Calculated properties

According to DFT-r2SCAN, tetragonal Ba2HfNbN4 (#99) has a wavelength (dip in reflectance) of 650 nm and a reflectance (dip in reflectance) of 11 %.